Calculated properties

NaKNiF4 (space group I4mm), +1.2% biaxial strain in the (001) plane / PBEsol / lattice parameter a 4.004 Å / lattice constant c 12.28 Å / ρ 3.320 g/cm^3 / mean distance to the closest neighbouring atom 2.104 Å / shortest bond length from Na to its first coordination sphere 2.388 Å / d_max from Na to its first coordination shell 2.838 Å